DFT results

Formula & Space group & Theory & Remark & ΔE$_{mix}$ vs. I$\bar{4}$2d AgGaS$_{2}$ and I$\bar{4}$2d AgGaTe$_{2}$ [meV per atom] \\
\hline
AgGaTeS & I212121 & r²SCAN & - & 36.63 \\
Ag$_{2}$Ga$_{2}$Te$_{3}$S & C2, #5 & AM05 & doubtful: it includes the strain energy of another functional's geometry & 21.72 \\